When a neutral Cd vacancy (site 2 of 2) in PbCd2Hg2Se5 [P1] (30-atom cell, from the pure elements) is calculated with DFT-HSE06 (remark: doubtful: it includes the strain energy of another functional's geometry), the ΔE_f is 2.6 eV.
When a neutral vacant oxygen site (site 4 of 4) in monoclinic Ga4BaO7 [C2/c, No. 15] (24 atoms per supercell, pure elements as reference) is calculated with DFT-r2SCAN, the ΔE_f is 4.9 eV.
When a neutral Fe vacancy in Fe3Ni [R-3m] (32-atom cell, Ni-rich) is calculated with DFT-r2SCAN, the ΔE_f is 1.9 eV.
We ran DFT-r2SCAN on neutral gallium on the indium site in orthorhombic Ga2InAs3 [Pmm2, No. 25] (24 atoms per supercell, pure elements as reference) and found that its ΔE_f is -0.2 eV.
When neutral titanium on the antimony site (site 2 of 2) in monoclinic Ti11Sb5 [C2, No. 5] (Sb-rich limit, 32-atom supercell) is calculated with DFT-HSE06 (remark: doubtful: it includes the strain energy of another functional's geometry), the ΔE_f is 2.8 eV.
When a neutral Cu vacancy (site 1 of 2) in MnAuCu6 [P-6m2] (24-atom cell, from the pure elements) is calculated with DFT-PBEsol (remark: not the ground state), the ΔE_f is 1.0 eV.
We ran DFT-r2SCAN on a neutral S vacancy (site 2 of 7) in W3VS7Se [Pm] (24-atom cell, from the pure elements) (remark: doubtful: it includes the strain energy of another functional's geometry) and found that its ΔE_f is 3.2 eV.
We ran DFT-HSE06 on a neutral O vacancy in PtPbAsO6 [P312] (27-atom cell, from the pure elements) (remark: doubtful: it includes the strain energy of another functional's geometry) and found that its ΔE_f is 0.9 eV.
When a neutral vacant silicon site (4-fold site) in rhombohedral NiRuTa2Si2 [R3m, No. 160] (24 atoms per supercell, pure elements as reference) is calculated with MS1 (remark: doubtful: it includes the strain energy of another functional's geometry), the ΔE_f is 4.4 eV.
We ran r²SCAN+D3(BJ)-ATM on the neutral lithium interstitial in trigonal TiNa2F6 [P-31m, No. 162] (27 atoms per supercell, pure elements as reference) and found that its ΔE_f is -1.9 eV.
We ran DFT-PBEsol on neutral indium on the aluminum site (site 2 of 4) in tetragonal Al3InP4 [P-4m2, No. 115] (32 atoms per supercell, pure elements as reference) and found that its ΔE_f is 0.8 eV.
When neutral zinc on the bismuth site (4-fold site) in tetragonal Bi4ZnMgCa2 [I-4m2, No. 119] (32 atoms per supercell, pure elements as reference) is calculated with DFT-PBEsol, the ΔE_f is 1.5 eV.